DFT results

LAK on r2SCAN geometries run on amorphous-phase InGaZnO4, Ga atom (bonded to 4 O at 1.78 to 1.94 Å), undefected host, quenched structure no. 1 (remark: such values missed their lab check; a learned potential made the glass) finished: C_Q(⁷¹Ga) = 24.5 MHz